First-principles data

Compound, System, Functional, Remark, Result
amorphous SiO₂ surface with OH at an areal density of 4.1 nm⁻², "C atom (in C7H11HfN; bonded to 3 H and N; one of 2 alike) of the adsorbed product of the step O-H* + O-Hf(C5H5)(NMe2)2* → (O)2Hf(C5H5)(NMe2)* + HNMe2 (earlier: HfCp(NMe2)3 binds at O-H and loses NMe2 as HNMe2), 0.69 nm⁻² coverage", HSE06 ΔSCF on r²SCAN+rVV10 geometries, "not checked against measurements; one small patch, and a learned potential made the glass; the surface is metastable, as it has a lower form; the product may have lower forms", XPS C 1s chemical shift referenced to C bonded to 3 H and one N in gaseous tris(dimethylamido)cyclopentadienylhafnium 0.51 eV
uncovered (111) face of iridium, "C atom (bonded to 3 H, and to Ir of the surface) of intact adsorbed CH3, 0.98 nm⁻² coverage", r²SCAN ΔSCF on r²SCAN+rVV10 geometries, not checked against measurements, "ΔBE(C 1s) vs. C bonded to 4 H in gas-phase CH₄, after adding the work function Φ of the adsorbate-free surface -2.75 eV; initial-state component of the C 1s XPS chemical shift with respect to C coordinated by 4 H in gaseous CH₄, after addition of the adsorbate-free substrate's work function 1.17 eV; screening contribution to the C 1s binding energy shift with respect to C bound to 4 H in gaseous CH₄, with the work function of the adsorbate-free surface added -3.92 eV"
"Ru(0001), with a quarter layer of O in hcp hollows (2×2)", "C atom (in CH3; bonded to 3 H, and to 3 Ru of the surface) of reacted AlMe3 (split into C2H6Al (on O and Ru) and CH3 (on Ru)), coverage 0.99 per nm²", PBEsol ΔSCF on r²SCAN+rVV10 geometries, not checked against measurements; other products may be lower, "C 1s CLS (reference: C bonded to 3 H and Al in TMAl gas, WF of the adsorbate-free surface added) -0.24 eV"
"bare, unpassivated amorphous InGaZnO₄", "C atom (in CH3; bonded to 3 H, and to In of the surface) of reacted AlMe3 (split into C2H6Al (on O and Zn) and CH3 (on In)), 0.86 nm⁻² coverage", r²SCAN ΔSCF on r²SCAN+rVV10 geometries, "not checked against measurements; one small patch, and a learned potential made the glass; other products may be lower", C 1s CLS (reference: C bonded to 3 H and Al in TMAl gas) 0.02 eV; initial-state C 1s binding-energy shift vs. C bound to 3 H and Al in gas-phase trimethylaluminum 1.64 eV; final-state (screening) part of the C 1s shift (relative to C bonded to 3 H and Al in gaseous AlMe3) -1.62 eV
half-monolayer (2×1) phase of O in triply coordinated sites on Mo(110), "C atom (bonded to H, 2 C and Co; one of 5 alike) of intact adsorbed CoCp(CO)2, 0.89 nm⁻² coverage", r²SCAN ΔSCF on r²SCAN+rVV10 geometries, not checked against measurements, "core-level C 1s binding-energy shift (relative to C bonded to H, 2 C and Co in gaseous CoCp(CO)2, after adding the adsorbate-free surface's work function) -1.33 eV; initial-state part of the C 1s shift (relative to C bonded to H, 2 C and Co in gaseous CoCp(CO)2, after adding the adsorbate-free surface's work function) 0.92 eV; final-state (screening) part of the C 1s shift (relative to C bonded to H, 2 C and Co in gaseous CoCp(CO)2, after adding the adsorbate-free surface's work function) -2.25 eV"
"hydroxylated monoclinic HfO2(001), with 7.6 bridging OH per nm²", "C atom (in C3H9Si; bonded to 3 H and Si; one of 3 alike) of the adsorbed product of the step O-H* + SiMe3(NMe2) → O-SiMe3* + HNMe2, coverage 0.95 per nm²", r²SCAN ΔSCF on r²SCAN+rVV10 geometries, not checked against measurements; the product may have lower forms, "C 1s binding energy shift vs. C bound to 3 H and Si in gas-phase DMATMS -0.72 eV; initial-state component of the C 1s chemical shift with respect to C with one Si and 3 H neighbours in N,N-dimethyltrimethylsilylamine vapour 0.25 eV; relaxation contribution to the C 1s XPS chemical shift (referenced to C with 3 H and one Si as bonded neighbors in TMSDMA vapor) -0.97 eV"
β-silicon nitride, "Mg at the Si position next to C at the Si position, charge 0, atom: C with 3 N at 1.32 to 1.42 Å, part of the defect", r²SCAN ΔSCF, such values missed their lab check, ΔEB(C 1s) relative to C_Si (q = 0) -1.01 eV; initial-state contribution to the C 1s core-level shift relative to substitutional C on the Si site in charge state 0 -1.14 eV; final-state component of the C 1s CLS (vs. C_Si with q = 0) 0.13 eV
bare α-Al2O3(0001), "C atom (bonded to H, O and 2 C) of intact adsorbed iPrOH, coverage 0.73 per nm²", r²SCAN ΔSCF on r²SCAN+rVV10 geometries, not checked against measurements, "core-level C 1s binding-energy shift (relative to C bonded to H, O and 2 C in gaseous iPrOH) 0.53 eV; initial-state part of the C 1s shift (relative to C bonded to H, O and 2 C in gaseous iPrOH) 1.42 eV; final-state (screening) part of the C 1s shift (relative to C bonded to H, O and 2 C in gaseous iPrOH) -0.89 eV"
(2×1)-reconstructed Si(100) surface with each dimer atom capped by one F, "C atom (in CO; bonded to O, and to 2 Si of the surface) of reacted CO (inserted into a surface Si-Si bond), 0.85 nm⁻² coverage", HSE06 ΔSCF on r²SCAN+rVV10 geometries, "not checked against measurements; other products may be lower; less sure, as electrons probably drifted into a level that the hole pulls down", C 1s binding energy shift relative to C bonded to O in gas-phase CO -4.57 eV
"SiO₂ on the polar planes of SiC (4H polytype, model 4)", "C atom (bonded to 4 Si at 1.83 to 1.91 Å; 2.7 Å from the defect's centre; 1.4 Å into the 4H-SiC from the interface at the Si face (0001) of 4H-SiC) at a C dangling bond (backed by three Si, a C adatom on the hollow site) (charge -1; 0.4 Å into the amorphous SiO2 from the interface at the Si face (0001) of 4H-SiC) in a stack", PBEsol ΔSCF on HSE06 geometries, atoms' shifts narrowly missed their lab check; one small model of the interface, C 1s core-level shift relative to the same atom in the defect-free structure -0.66 eV; initial-state C 1s binding energy shift relative to the same atom in the defect-free structure -0.62 eV; final-state (screening) contribution to the C 1s binding energy shift relative to the same atom in the defect-free structure -0.04 eV